Calculated properties

crystal & space group & theory & mean plasma energy ħω_p [eV] \\
\hline
La$_3$NbSb$_5$ & P6$_3$/mcm & r2SCAN+rVV10, from the Fermi surface & 2.76 \\
BaMo3Te3 & P63/m & r2SCAN+rVV10, from the Fermi surface & 2.38 \\